We ran DFT-r2SCAN on an O atom (bonded to 2 In, 1 Ga and 1 Zn; 3.81 Å from the defect) at an O vacancy holding two H (charge +2; as one H on metal and a hydroxyl; the missing O was bonded to 1 In and 2 Ga; nearest metals Ga at 1.9 Å, Ga at 2.1 Å, In at 2.3 Å, Zn at 2.9 Å and Zn at 3.1 Å) in amorphous InGaZnO4 (remark: such values missed their lab check; a learned potential made the glass; includes a lasting rearrangement of the glass) and found that its ¹⁷O quadrupolar coupling constant C_Q is 4.94 MHz and its η (EFG) is 0.42.